## ring-opening reaction between aqueous HF2⁻ and the strained-SiO2 model compound SiF2O(SiH2O) via Si–O scission at SiF2-O, 3 further explicit waters, etchant at 1 mol/L, associative path
ωB97M-V/SMD//B3LYP-D4 results
remark: this method missed its lab check
Gibbs energy of the reactant complex relative to the separated reactants (25 °C): 24.6 kJ/mol
Gibbs energy of the first intermediate relative to the separated reactants (adduct, 25 °C): -34.1 kJ/mol
Gibbs energy of the second transition state relative to the separated reactants (2 H transfers, 25 °C): -32.0 kJ/mol
Gibbs energy of the second intermediate relative to the separated reactants (adduct, 25 °C): -53.4 kJ/mol
Gibbs energy of the third transition state relative to the separated reactants (Si-F forms, Si-O breaks and 4 H transfers, 25 °C): -18.1 kJ/mol
Gibbs energy of the product complex relative to the separated reactants (25 °C): -145.6 kJ/mol

## aqueous-phase hydrolysis of the Si-O linkage by water in the SiF3-OSi(OSiH3)3 cluster representing SiO2, 3 further explicit waters, in pure water, associative path
r2SCAN-D4/SMD//B3LYP-D4 results
remark: this method missed its lab check
Gibbs energy of the reactant complex relative to the separated reactants (25 °C): 9.0 kJ/mol
Gibbs energy of the first transition state relative to the separated reactants (Si-O forms, 25 °C): 21.3 kJ/mol
Gibbs energy of the first intermediate relative to the separated reactants (adduct, 25 °C): -3.2 kJ/mol
Gibbs energy of the second transition state relative to the separated reactants (H transfer, 25 °C): 0.4 kJ/mol
Gibbs energy of the second intermediate relative to the separated reactants (adduct, 25 °C): -10.9 kJ/mol
Gibbs energy of the third transition state relative to the separated reactants (H transfer, 25 °C): 10.0 kJ/mol

## Si–O bond cleavage in SiH2(OH)–OSiH3 (hydrogen silsesquioxane cluster model) by HF with H3O⁺ in aqueous solution, 3 further explicit waters, etchant at 1 mol/L, its parts already together, associative path
ωB97M-V/SMD//B3LYP-D4 results
remark: this method missed its lab check
Gibbs energy of the reactant complex relative to the separated reactants (25 °C): 32.5 kJ/mol
Gibbs energy of the first transition state relative to the separated reactants (Si-F forms and 3 H transfers, 25 °C): 58.4 kJ/mol
Gibbs energy of the first intermediate relative to the separated reactants (adduct, 25 °C): 16.9 kJ/mol
Gibbs energy of the second intermediate relative to the separated reactants (adduct, 25 °C): 46.8 kJ/mol
Gibbs energy of the third intermediate relative to the separated reactants (adduct, 25 °C): 25.6 kJ/mol
Gibbs energy of the product complex relative to the separated reactants (25 °C): 15.2 kJ/mol

## the aqueous oxidation of the Si-Si bond of SiH2(SiH3)-SiH3 (a cluster model of silicon) by HOCl, 3 further explicit waters, etchant at 1 mol/L, one-step oxidation
ωB97M-V/SMD//B3LYP-D4 results
remark: this method missed its lab check
Gibbs energy of the reactant complex relative to the separated reactants (25 °C): 29.3 kJ/mol
Gibbs energy of the transition state relative to the separated reactants (2 Si-O bonds form, Si-Si breaks, O-Cl breaks and 2 H transfers, 25 °C): 113.8 kJ/mol
Gibbs energy of the product complex relative to the separated reactants (25 °C): -394.2 kJ/mol

## the aqueous cleavage of the Si-Si bond of Si(OH)3-SiH3 (a cluster model of silicon) by water (helped by HF), 3 further explicit waters, etchant at 1 mol/L, associative path
DLPNO-CCSD(T)/CBS//B3LYP-D4 plus ωB97M-V/SMD solvation results
remark: this method missed its lab check
Gibbs energy of the reactant complex relative to the separated reactants (25 °C): 22.9 kJ/mol
Gibbs energy of the intermediate relative to the separated reactants (adduct, 25 °C): 68.7 kJ/mol
Gibbs energy of the second transition state relative to the separated reactants (Si-Si breaks and 5 H transfers, 25 °C): 119.7 kJ/mol
Gibbs energy of the product complex relative to the separated reactants (25 °C): -88.1 kJ/mol

## reaction of the OH⁻ anion with GeH(SiH3)F–SiH3 (model compound for SiGe) that cleaves the Ge–Si linkage in water, 3 further explicit waters, etchant at 1 mol/L, associative path
ωB97M-V/C-PCM//B3LYP-D4 results
remark: this method missed its lab check
Gibbs energy of the reactant complex relative to the separated reactants (25 °C): 41.1 kJ/mol
Gibbs energy of the first intermediate relative to the separated reactants (adduct, 25 °C): -15.5 kJ/mol
Gibbs energy of the second intermediate relative to the separated reactants (with the bond broken and a new group on the center, 25 °C): 77.4 kJ/mol
Gibbs energy of the third transition state relative to the separated reactants (H transfer, 25 °C): 84.2 kJ/mol
Gibbs energy of the product complex relative to the separated reactants (25 °C): -31.3 kJ/mol

## aqueous cleavage of the Hf-O bond of Hf(OH)3-OAl(OH)2(H2O) (a cluster model of doped or mixed HfO2) by water, 3 further explicit waters, in pure water, hydrolysis
PBE0-D3(BJ)/SMD//B3LYP-D4 results
remark: this method missed its lab check; includes the metal's uptake of water; the metal may hold too few waters; forms with a further bridge, which can be much lower, were left out
Gibbs energy of the reactant complex relative to the separated reactants (25 °C): -70.1 kJ/mol
Gibbs energy of the transition state relative to the separated reactants (Hf-O breaks, 25 °C): -15.8 kJ/mol
Gibbs energy of the product complex relative to the separated reactants (25 °C): -63.4 kJ/mol

## aqueous cleavage of the Si-H bond of SiH(SiH3)2-H (a cluster model of silicon) by F⁻ with NH4⁺, 3 further explicit waters, etchant at 1 mol/L, its parts already together, associative path
PBE0-D3(BJ)/SMD//B3LYP-D4 results
remark: this method missed its lab check
Gibbs energy of the reactant complex relative to the separated reactants (25 °C): 26.2 kJ/mol
Gibbs energy of the first transition state relative to the separated reactants (Si-F forms, 25 °C): 72.3 kJ/mol
Gibbs energy of the intermediate relative to the separated reactants (adduct, 25 °C): 64.6 kJ/mol
Gibbs energy of the second transition state relative to the separated reactants (Si-H breaks and H transfer, 25 °C): 96.7 kJ/mol
Gibbs energy of the product complex relative to the separated reactants (25 °C): 10.0 kJ/mol

## aqueous oxidation of the Si-Si bond of Si(OSiH3)(SiH3)(OH)-SiH3 (a cluster model of silicon with oxygen) by H2O2, 3 further explicit waters, etchant at 1 mol/L, multistep oxidation
ωB97M-V/SMD//B3LYP-D4 results
remark: this method missed its lab check
Gibbs energy of the reactant complex relative to the separated reactants (25 °C): 24.9 kJ/mol
Gibbs energy of the first transition state relative to the separated reactants (Si-O forms and 3 H transfers, 25 °C): 75.8 kJ/mol
Gibbs energy of the intermediate relative to the separated reactants (adduct, 25 °C): 66.6 kJ/mol
Gibbs energy of the second transition state relative to the separated reactants (Si-O forms, Si-Si breaks, O-O breaks and 3 H transfers, 25 °C): 96.1 kJ/mol
Gibbs energy of the product complex relative to the separated reactants (25 °C): -527.6 kJ/mol

## aqueous cleavage of the Si-O bond of Si(CH3)-O at a corner of the cage Si4O6, whose other corners bear H (a cluster model of a low-k organosilicate) by HF with H3O⁺, 3 further explicit waters, etchant at 1 mol/L, its parts already together, associative path
r2SCAN-D4/SMD//B3LYP-D4 results
remark: this method missed its lab check
Gibbs energy of the reactant complex relative to the separated reactants (25 °C): 32.9 kJ/mol
Gibbs energy of the intermediate relative to the separated reactants (adduct, 25 °C): 69.1 kJ/mol
Gibbs energy of the second transition state relative to the separated reactants (Si-O breaks and 2 H transfers, 25 °C): 71.5 kJ/mol
Gibbs energy of the product complex relative to the separated reactants (25 °C): -51.7 kJ/mol

## aqueous cleavage of the B-O bond of [B(OH)F2-OSiH3]⁻ (a cluster model of borosilicate glass) by water, 3 further explicit waters, in pure water, dissociative path
LC-ωPBE-D3(BJ)/SMD//B3LYP-D4 results
remark: this method missed its lab check
Gibbs energy of the reactant complex relative to the separated reactants (25 °C): 16.6 kJ/mol
Gibbs energy of the intermediate relative to the separated reactants (with the bond broken and nothing in its place, 25 °C): 95.1 kJ/mol
Gibbs energy of the product complex relative to the separated reactants (25 °C): 27.1 kJ/mol

## the aqueous cleavage of the Si-Si bond of SiF-Si across the dimer of a nine-atom cage cut from Si(100) and capped with H (a cluster model of silicon) by HF, 3 further explicit waters, etchant at 1 mol/L, associative path
PBE0-D3(BJ)/SMD//B3LYP-D4 results
remark: this method missed its lab check
Gibbs energy of the reactant complex relative to the separated reactants (25 °C): 28.4 kJ/mol
Gibbs energy of the first transition state relative to the separated reactants (Si-F forms and H transfer, 25 °C): 56.4 kJ/mol
Gibbs energy of the first intermediate relative to the separated reactants (adduct, 25 °C): 49.9 kJ/mol
Gibbs energy of the second transition state relative to the separated reactants (Si-Si breaks, 25 °C): 74.3 kJ/mol
Gibbs energy of the second intermediate relative to the separated reactants (with the bond broken and a new group on the center, 25 °C): 67.8 kJ/mol
Gibbs energy of the product complex relative to the separated reactants (25 °C): -46.3 kJ/mol

## the aqueous cleavage of the Si-N bond of Si(NH2)3-N(SiH3)2 (a cluster model of silicon nitride) by HF2⁻ with NH4⁺, 3 further explicit waters, etchant at 1 mol/L, its parts already together, associative path
r2SCAN-D4/SMD//B3LYP-D4 results
remark: this method missed its lab check
Gibbs energy of the reactant complex relative to the separated reactants (25 °C): 3.7 kJ/mol
Gibbs energy of the first transition state relative to the separated reactants (Si-F forms, 25 °C): 23.9 kJ/mol
Gibbs energy of the first intermediate relative to the separated reactants (adduct, 25 °C): -33.4 kJ/mol
Gibbs energy of the second transition state relative to the separated reactants (2 H transfers, 25 °C): -9.2 kJ/mol
Gibbs energy of the second intermediate relative to the separated reactants (adduct, 25 °C): -26.5 kJ/mol
Gibbs energy of the third transition state relative to the separated reactants (Si-F forms, 25 °C): -10.8 kJ/mol

## the aqueous cleavage of the Si-O bond of Si(OH)3-OTi(OH)3 (a cluster model of a silicate of Ti) by H3PO4, 3 further explicit waters, etchant at 1 mol/L, associative path
r2SCAN-D4/SMD//B3LYP-D4 results
remark: this method missed its lab check; includes the metal's uptake of water; the metal may hold too few waters; forms with a further bridge, which can be much lower, were left out
Gibbs energy of the reactant complex relative to the separated reactants (25 °C): -2.6 kJ/mol
Gibbs energy of the first transition state relative to the separated reactants (Si-O forms, 25 °C): 51.0 kJ/mol
Gibbs energy of the first intermediate relative to the separated reactants (adduct, 25 °C): 38.2 kJ/mol
Gibbs energy of the second transition state relative to the separated reactants (H transfer, 25 °C): 62.7 kJ/mol
Gibbs energy of the second intermediate relative to the separated reactants (adduct, 25 °C): 44.4 kJ/mol
Gibbs energy of the third transition state relative to the separated reactants (Si-O breaks and H transfer, 25 °C): 58.6 kJ/mol

## aqueous-phase Si–O bond scission in the SiO2 cluster model Si(OH)F2-OSiH3 by HF in the presence of HCl, 3 further explicit waters, etchant at 1 mol/L, its parts already together, associative path
LC-ωPBE-D3(BJ)/SMD//B3LYP-D4 results
remark: this method missed its lab check
Gibbs energy of the reactant complex relative to the separated reactants (25 °C): 24.2 kJ/mol
Gibbs energy of the first transition state relative to the separated reactants (Si-F forms and H transfer, 25 °C): 52.7 kJ/mol
Gibbs energy of the intermediate relative to the separated reactants (adduct, 25 °C): 31.7 kJ/mol
Gibbs energy of the second transition state relative to the separated reactants (Si-O breaks and H transfer, 25 °C): 51.1 kJ/mol
Gibbs energy of the product complex relative to the separated reactants (25 °C): 25.0 kJ/mol

## aqueous-phase reaction of H2O with the hydrogen-terminated Si10 cage that cleaves the SiHF-Si bond at an edge site representing the (100) surface, 3 further explicit waters, in pure water, associative path
ωB97M-V/C-PCM//B3LYP-D4 results
remark: this method missed its lab check
Gibbs energy of the reactant complex relative to the separated reactants (25 °C): 27.0 kJ/mol
Gibbs energy of the first transition state relative to the separated reactants (Si-O forms and 2 H transfers, 25 °C): 76.8 kJ/mol
Gibbs energy of the first intermediate relative to the separated reactants (adduct, 25 °C): 70.4 kJ/mol
Gibbs energy of the second transition state relative to the separated reactants (Si-Si breaks, 25 °C): 87.0 kJ/mol
Gibbs energy of the second intermediate relative to the separated reactants (with the bond broken and a new group on the center, 25 °C): 78.3 kJ/mol
Gibbs energy of the third transition state relative to the separated reactants (2 H transfers, 25 °C): 83.8 kJ/mol